We ran PBEsol ΔSCF on r²SCAN+rVV10 geometries on an O atom (in a molecule with no bond to the surface; bonded to C and Si; one of 3 alike) of intact adsorbed Si(nPr)(OMe)3 on a-SiO<sub>2</sub> (4.1 Si-CH<sub>3</sub>/nm²) (coverage 0.69 per nm²) (remark: its lab check passed, but had no case like this; one small patch, and a learned potential made the glass) and found that its O 1s binding energy (referenced to the vacuum level of the adsorbate-free surface, calibrated to one measured line) is 537.20 eV and its oxygen 1s core-electron binding energy shift (ΔCEBE) from the same level in the substrate is -0.11 eV.
When Mo substituting for Ta (Mo<sub>Ta</sub>) in B-O<sub>5</sub>Ta<sub>2</sub> is calculated with DD-RSH-CAM, the maximum stable charge state is 1 e.
When (cyclopentadienyl)tris(dimethylamido)hafnium adsorbed on a full inhibitor layer of butylphosphonic acid (bound by BuPO3H2 → PC4H10O3* + ½ H2; 5.7 per nm²), less one molecule per cell, on clean (0001) facet of Ru (1.57 nm² cell, gas at 10 Pa) is calculated with transition-state theory on rev-vdW-DF2//r²SCAN+rVV10 (remark: not checked against measurements; the reference layer relaxed to a lower form; with estimated vibrations), the log10 θ<sub>mol</sub>,eq (fractional, non-reactive) at 250 °C is -10.7.
When Fe on Ti's site in anatase TiO2 (space group I41/amd) (charge -1, spin 5/2, about D2d symmetry, nucleus: O with 2 Ti at 1.88 to 1.95 Å and 1 Fe at 1.98 Å, 1.98 Å from the atom with the most spin, mean of 4 alike) is calculated with HSE06, the ¹⁷O A<sub>iso</sub> is -13.9 MHz, the anisotropic ¹⁷O hyperfine coupling constant b (A∥ = a + 2b) is -2.03 MHz, the quadrupolar coupling constant χ of oxygen-17 is -1.46 MHz, the asymmetry parameter η is 0.40, the spin density integrated over the atom's Voronoi cell is 0.093 electrons and the s-orbital spin population in the atom's PAW sphere is 0.008 electrons.
We ran ωB97X-D3(BJ) on gaseous B(NCO)3⁺ (doublet, cation of: tris(isocyanato)borane) and found that its Hirshfeld charge of the boron atom is 0.39 e, its least positive Hirshfeld charge on one isocyanato ligand is 0.06 e, its most positive Hirshfeld charge on one isocyanato ligand is 0.30 e, its Hirshfeld atomic spin population of boron is 0.01, its lowest Hirshfeld spin population on one isocyanato ligand is 0.01 and its highest Hirshfeld spin population on one isocyanato ligand is 0.54.
When the gas-phase dissociation Fe(CO)3(NCMe)⁺ → Fe(CO)3 + MeCN⁺ (NCMe: acetonitrile) is calculated with ωB97M-V//ωB97X-D3(BJ) (remark: not checked against measurements; a ground state's spin is unsure), the dissociation energy (T = 0 K) is 7.19 eV.
We ran HSE06 ΔSCF on a C atom (bonded to 1 H at 1.08 Å and 3 Si at 2.00 to 2.01 Å; 0.5 Å into the amorphous SiO2 from the interface at the Si face (0001) of 4H-SiC) in a stack of SiO2 on the polar faces of 4H-SiC (model 2) (remark: atoms' shifts narrowly missed their lab check; one small model of the interface; includes this model's interface dipole) and found that its C 1s chemical shift from the average binding energy in the bulk-like region of the 4H-SiC is 0.41 eV.
We ran r2SCAN on C (space group Fd-3m) (under a constant hydrostatic pressure of 4 GPa, in shear on (111) along [11-2], other stresses relaxed, stress and strain counted from the hydrostatic state) and found that its enthalpy of deformation (1.4% strain in shear) is 1.8 meV/atom, its enthalpy of deformation (3.5% strain in shear) is 11.1 meV/atom, its enthalpy of deformation (7% strain in shear) is 43.6 meV/atom, its enthalpy of deformation (10.5% strain in shear) is 95.7 meV/atom, its enthalpy of deformation (14% strain in shear) is 165.5 meV/atom and its enthalpy of deformation (17.5% strain in shear) is 250.9 meV/atom.
We ran ωB97M-V//ωB97X-D3(BJ) on the gas-phase unimolecular decomposition of the GeHCl cation to GeCl + H⁺ (remark: not checked against measurements) and found that its dissociation energy (T = 0 K) is 6.86 eV.
When the P21/c monoclinic phase of Hf<sub>0.5</sub>Zr<sub>0.5</sub>O<sub>2</sub> with Ca dopants at 6.25% of cation sites and charge-neutralizing O vacancies at 3.12% of sites (stress-free, one quasi-random Hf15Zr15Ca2O62 cell) is calculated with r²SCAN+rVV10, the unit-cell angle β is 99.2 degrees and the volume/cation is 34.97 Å3.
We ran r²SCAN-D4//ωB97X-D3(BJ) on the reactant-side complex (gas-phase protolysis, HfCl<sub>4</sub> + H<sub>2</sub>O<sub>2</sub> → Hf(OOH)Cl<sub>3</sub> + HCl) (singlet) (remark: not checked against measurements) and found that its ΔH(298 K) relative to separated reactants is -62.3 kJ mol⁻¹.
When the WF<sub>6</sub>/α-Al<sub>2</sub>O<sub>3</sub>(0001) adsorption system, bare surface (coverage 0.73 per nm², intact) is calculated with ωB97M-V//r²SCAN+rVV10 (remark: not checked against measurements; partly dissociated, with a bond stretched by over 18%; at best metastable, as a reacted form is lower in r2SCAN+rVV10; a bond of the surface opens), the adsorption energy E<sub>ads</sub> (negative = exothermic) is -2.13 eV.